{"formula": "orthorhombic AlGaN2", "sg": "Pna21, #33", "xc": "the Bethe-Salpeter equation for an X-ray absorption spectrum (on r2SCAN's bands)", "σ_abs at the first N K-edge XAS peak (BSE) [Mb]": 2.90}
{"formula": "monoclinic CoCaSrN2", "sg": "C2/m, #12", "xc": "Boltzmann equation in r2SCAN", "off-diagonal share of κ_lat at 300 K with the r2SCAN meta-GGA [%]": 2.81, "mean relative phonon linewidth at 300 K (r2SCAN) [%]": 2.1}
{"formula": "BaLaCuO2(BO3)", "sg": "P4bm", "xc": "r2SCAN", "calculated smallest direct band-gap energy Eg,dir [eV]": 1.26}
{"formula": "CaNiGe2", "sg": "Cmcm", "xc": "anisotropic Eliashberg theory in r2SCAN", "superconducting transition temperature from anisotropic Eliashberg theory in r2SCAN, including any correction for spin-orbit coupling [K]": 0.6}
{"formula": "triclinic Al6NaSb7Te8Cl24", "sg": "P1, #1", "xc": "HSE06", "calculated smallest direct band-gap energy Eg,dir [eV]": 2.00, "calculated energy gap including spin-orbit interaction [eV]": 1.64}
{"formula": "tetragonal PdTa", "sg": "P4/nmm, #129", "xc": "Eliashberg theory (on r2SCAN's linear response, with PBEsol's spin-orbit correction)", "Sommerfeld constant from r2SCAN with any spin-orbit coupling correction included [mJ/(mol K²)]": 2.98, "superconducting transition temperature from anisotropic Eliashberg theory in r2SCAN, including any correction for spin-orbit coupling [K]": 0.0, "λep": 0.31, "Tc (iso. Eliashberg, r2SCAN, incl. any SOC correction) [K]": 0.0, "λ⟨ω²⟩ (r2SCAN, with any SOC correction) [meV²]": 75, "ω_log [meV]": 14.0}
{"formula": "Cd2ZrO4", "sg": "C2/m", "xc": "r2SCAN", "theoretical density [g/cm3]": 6.59, "ΔE vs. competing phases [meV/atom]": 101, "E_coh [eV atom⁻¹]": 4.96}
{"formula": "monoclinic SnPd3Mg", "sg": "C2/c, #15", "xc": "G0W0 from r2SCAN", "excited-electron lifetime at 2 eV from one-shot GW [fs]": 9.7, "inelastic mean free path (IMFP) of 2 eV electrons from G₀W₀ [nm]": 9.6, "inelastic mean free path (IMFP) of 5 eV electrons from G₀W₀ [nm]": 2.05, "inelastic lifetime τ of 2 eV holes in the G0W0 approximation [fs]": 8.4, "inelastic mean free path (IMFP) of 2 eV holes from G₀W₀ [nm]": 1.5}
{"formula": "orthorhombic Mg4Te3Se", "sg": "Pmm2, #25", "case": "temperature: 600, bands: hse06, carriers: holes, doping: 19", "xc": "AMSET without the carriers' screening of phonons (r2SCAN's bands fitted to HSE06's, with spin-orbit coupling)", "hole mobility at 600 K (AMSET) [cm²/(V s)]": 7, "μh (AMSET, 600 K, second-best axis) [cm²/(V s)]": 4, "polar optical phonon (POP) fraction of intrinsic hole scattering at 600 K [%]": 90, "inverse hole lifetime due to polar phonons in the impurity-free crystal at 600 K [per ps]": 233.7, "hole mobility at p = 10¹⁹ cm⁻³ and 600 K (AMSET) [cm²/(V s)]": 5, "AMSET electrical conductivity at 600 K for a hole concentration of 10¹⁹ cm⁻³ [S/cm]": 8}
{"formula": "monoclinic BaSiP2", "sg": "C2/c, #15", "xc": "r2SCAN+rVV10", "aa component of the lattice thermal conductivity tensor at 300 K (BTE with r2SCAN force constants) [W/m·K]": 1.32, "κL along b at 300 K (r2SCAN, phonon BTE) [W/m·K]": 1.32, "c-axis κ_lat at 300 K from first-principles Boltzmann transport (r²SCAN) [W/m·K]": 0.76, "Λ50 at 300 K (phonon BTE, r2SCAN) [nm]": 12.5, "isotopically pure average lattice thermal conductivity at 300 K (r2SCAN, BTE) [W/m·K]": 1.13, "four-phonon contribution to the total scattering rate of heat-carrying phonons at 300 K (BTE, r2SCAN) [%]": 13.9}
{"formula": "Y4MgCu", "sg": "F-43m", "xc": "r2SCAN", "E_form [eV atom⁻¹]": -0.11}
{"formula": "alpha-bismuth telluride", "xc": "phonons at Γ and the response to a field (r2SCAN+rVV10)", "static relative permittivity supplied to AMSET": 73.5, "effective phonon energy for polar optical scattering [meV]": 16}
{"formula": "CrB-type NiHf", "xc": "the bands' velocities (r2SCAN, with PBEsol's spin-orbit correction)", "bare plasma frequency from the r2SCAN functional, after any correction for spin-orbit effects [eV]": 3.74}
{"formula": "tetragonal InY5Te4", "sg": "I4/m, #87", "xc": "Meep, on r2SCAN+rVV10", "wire-grid polarisation extinction ratio for 193 nm light [dB]": 23.2, "transmittance of the wire-grid polariser at a wavelength of 193 nm [%]": 29}
{"formula": "Rh3Zn4", "sg": "R-3", "xc": "isotropic Eliashberg theory in r2SCAN", "Tc (iso. Eliashberg, r2SCAN, incl. any SOC correction) [K]": 0.0}
{"formula": "SrMg2Cu9", "sg": "P63/mmc", "xc": "r2SCAN, for the best-conducting or the mean polarisation", "lowest plasmon energy for the most conductive or the average polarisation [eV]": 9.41}
{"formula": "Zr2SnO6", "sg": "P-31m", "xc": "r2SCAN", "E_form [eV atom⁻¹]": -2.94}
{"formula": "triclinic RuCaO4", "sg": "P-1, #2", "xc": "r2SCAN", "bulk modulus [GPa]": 84}
{"formula": "orthorhombic Cu3PtLa2", "sg": "Fmmm, #69", "xc": "r2SCAN", "theoretical density [g/cm3]": 8.71, "ΔE vs. competing phases [meV/atom]": 26, "E_coh [eV atom⁻¹]": 4.71, "total DOS at the Fermi energy [per eV per atom]": 0.78}
{"formula": "SiO2", "sg": "I-42d", "xc": "r2SCAN+rVV10", "magnetization M [μ_B/atom]": 0.00}
{"formula": "SnSi2O6", "sg": "C2/c", "xc": "r2SCAN", "bulk modulus [GPa]": 109}
{"formula": "tetragonal Mg4CsP3", "sg": "P4/mmm, #123", "case": "temperature: 300, mass of: Cs, mass: 300.0", "xc": "Boltzmann equation in r2SCAN, with Cs's mass set to 300", "orientation-averaged phonon thermal conductivity at 300 K from the Boltzmann transport equation using r²SCAN and a modified mass for one element [W/m·K]": 3.62, "isotopically pure average lattice thermal conductivity at 300 K (r2SCAN, BTE, one element's mass changed) [W/m·K]": 3.70, "mean fractional linewidth ⟨Γ/ω⟩ at T = 300 K from the phonon BTE (r2SCAN, one element assigned a different mass) [%]": 1.69, "coherence fraction κC/(κP + κC) at 300 K from r2SCAN BTE calculations with one element's mass modified [%]": 3.05, "Γ_4ph/Γ_total of heat-carrying phonons at 300 K (r2SCAN, BTE, mass of one element changed) [%]": 17.6, "mean free path Λ50 at which the normalized cumulative κ_lat reaches 0.5 (r²SCAN BTE, one element's mass modified, T = 300 K) [nm]": 13.1}
{"formula": "monoclinic MoYN3", "sg": "C2/c, #15", "case": "gap: HSE06, wavelength: 633, pitch: 285, height: 316", "xc": "an index that was given by hand", "remark": "with an index that was given by hand", "metalens zone efficiency at 633 nm [%]": 66, "film n at 633 nm": 2.60, "633 nm k value of the film": 0.00}
{"formula": "YPdZn", "sg": "P-62m", "xc": "r2SCAN with the coupling to phonons", "r2SCAN Sommerfeld coefficient [mJ/(mol K²)]": 8.91}
{"formula": "Fe4Zn", "sg": "R-3m", "xc": "r2SCAN", "theoretical density [g/cm3]": 7.97, "ΔE vs. competing phases [meV/atom]": 35, "E_coh [eV atom⁻¹]": 4.00, "total DOS at the Fermi energy [per eV per atom]": 0.49}
{"formula": "tetragonal Au3Pt", "sg": "P4/mmm, #123", "xc": "r2SCAN", "modulus of rigidity [GPa]": 23, "elastic modulus [GPa]": 66}
{"formula": "tetragonal InNi2Sc2", "sg": "P4/mbm, #127", "xc": "r2SCAN+rVV10", "E_form [eV atom⁻¹]": -0.53}
{"formula": "orthorhombic cesium tribromide (CsBr3)", "sg": "Pnma, #62", "xc": "r2SCAN", "mean atomic volume [Å3/atom]": 40.4}
{"formula": "orthorhombic VMn2O5", "sg": "Pnma, #62", "case": "temperature: 300", "xc": "r2SCAN+U", "remark": "without scattering by spins", "maximum directional κL at 300 K from the r2SCAN+U phonon Boltzmann transport equation [W/m·K]": 3.09, "directionally averaged isotopically pure lattice thermal conductivity κ_lat at 300 K from the Boltzmann transport equation with r²SCAN+U [W/m·K]": 2.48, "lattice thermal conductivity along the a axis at 300 K from the Boltzmann transport equation with r2SCAN+U [W/m·K]": 2.30, "κ_lat,b (300 K, BTE, r²SCAN+U) [W/m·K]": 3.09, "c-axis lattice thermal conductivity at 300 K from the Boltzmann transport equation with r2SCAN+U [W/m·K]": 2.04}
{"formula": "rhombohedral Ni4MgO8", "sg": "R-3m, #166", "xc": "r2SCAN+U", "phonon mean free path at 50% cumulative lattice thermal conductivity at 300 K (BTE, r2SCAN+U) [nm]": 76.6, "four-phonon scattering fraction for heat-carrying modes at 300 K from the Boltzmann transport equation with r2SCAN+U [%]": 2.8, "enhancement of lattice thermal conductivity by isotopic purification at 300 K (r2SCAN+U) [%]": 4.0}
{"formula": "rhombohedral InSbTe3", "sg": "R3m, #160", "xc": "HSE06", "remark": "without spin-orbit coupling", "calculated energy gap [eV]": 0.15}
{"formula": "V2Si2O7", "sg": "Fd-3m", "xc": "HSE06", "calculated energy gap [eV]": 3.65}